Simulation summary

At the TASK level, a Ga vacancy near the interface of amorphous HfO2 on amorphous InGaZnO4 (1.0 Å into the amorphous InGaZnO4 from interface 1) (remark: one site in one model; the defect moves or rebonds away from this site; includes a wider rearrangement of the stack; the same calculation in HSE06 missed its lab check) shows an ε(-1/-3) − E_VBM, a-InGaZnO4 of 1.41 eV.

At the r²SCAN-D4//ωB97X-D3(BJ) level, the gas-phase dissociative ionization e⁻ + S(OiPr)2 → S(OiPr) + OiPr⁺ (rearranged) + 2 e⁻ (remark: not checked against measurements) shows a reaction threshold energy from thermochemistry at 0 K of 8.24 eV.

At the r²SCAN+rVV10 level, a slab model of the tetragonal HfO2 (112) surface (P42/nmc, free-standing, 8 cation layers) (top and bottom surfaces each with 1 additional O bonded as peroxide per 36 Å² in-plane cell, indices in the 3.6 × 3.6 × 5.2 Å basis) (remark: not checked against measurements) shows a bond length averaged over cation layer 1 as counted from each of the two surfaces of 2.101 Å, a bond length averaged over cation layer 2 as counted from each of the two surfaces of 2.137 Å, a bond length averaged over cation layer 3 as counted from each of the two surfaces of 2.169 Å and a bond length averaged over cation layer 4 as counted from each of the two surfaces of 2.128 Å.

At the r²SCAN + spin-orbit coupling + Boltzmann transport level, niobium boride (Nb5B6) [Cmmm, no. 65] (axes labelled so that a is shorter than b) (remark: the same calculation in r2SCAN missed its lab check) shows a phonon-limited electron mean free path at 295 K along the a axis, calculated as ρλ divided by the phonon-limited resistivity of 10.5 nm, a phonon-limited electron mean free path at 295 K along the b axis, calculated as ρλ divided by the phonon-limited resistivity of 10.2 nm, an EMFP at 295 K, ∥ c (ρλ product / phonon-limited resistivity) of 9.98 nm, a current-weighted average electronic mean free path in the a direction at 295 K of 11.2 nm, a current-weighted average electronic mean free path in the b direction at 295 K of 10.9 nm and a current-weighted electron mean free path along the c axis at 295 K of 10.9 nm.

According to DFT-r2SCAN, Cl substituting for Si at the Σ9 (221)[1-10] symmetric tilt grain boundary in fluorite CoSi2 (Si substitutional site, 2.0 Å off the boundary plane, 1 solute/1.27 nm²) (remark: not checked against measurements) has a segregation energy relative to a substitutional site in bulk CoSi2 (negative = favorable segregation) of -0.83 eV.

At the PBEsol on rescaled r²SCAN geometries level, (001) cleavage through a layer of substitutional Ir on Mo sites in moly disilicide [I4/mmm, no. 139] (C11b structure with 2.44 Ir atoms per nm² (equivalently 1 per 4 2D primitive cells), neutral cell, separation between planes 1.33 Å apart, both cleavage faces terminated by Si) (remark: not checked against measurements) shows a relaxed ΔW_sep per Ir atom (bulk-to-surface E_seg, negative if embrittling) of -1.35 eV, a relative change in relaxed W_sep vs. the pure crystal of -10.1 % and a Griffith work of fracture after relaxation (both fracture surfaces together) of 4.74 J/m2.

According to DFT-r2SCAN, an In atom (bonded to 5 O; 2.60 Å from the defect) at an O vacancy holding one H (charge -1; as H on metal; the missing O was bonded to 1 In, 1 Ga and 1 Zn; nearest metals Ga at 1.6 Å, In at 1.9 Å, Zn at 1.9 Å, Ga at 3.2 Å and In at 3.5 Å) in InGaZnO4 quenched into the amorphous state at 3 K ps⁻¹ (remark: such values missed their lab check, which had only other elements; a learned potential made the glass; metals trap two of the electrons, and in HSE06 such forms are almost never as stable as charge +1; includes a lasting rearrangement of the glass) has a C_Q(¹¹⁵In) of 110 MHz and a quadrupole asymmetry parameter η of 0.44.

According to r²SCAN+rVV10, CoCp(CO)2 adsorbed on Ir(111), with a quarter layer of O in fcc hollows (2×2) (0.98 intact molecules per nm²) (remark: at best metastable, as a reacted form is lower in r2SCAN+rVV10; a bond of the surface opens) has a net Bader charge of the adsorbate of 0.12 e and an adsorbate-induced work-function shift, Δφ of -0.97 eV.